Computed values

bikitaite (LiAlSi2O6·H2O) [#1] by r2SCAN → distance to the convex hull 2 meV atom⁻¹, cohesion energy 5.58 eV per atom, calculated density 2.30 g cm⁻³ [experiment: density = 2.28 g/cm³ (bikitaite, calculated from X-ray cell)]
SnMgAg2Te4 [#82] by HSE06+SOC → S (undoped, 600 K) -344 uV/K, S (undoped, 900 K) -168 uV/K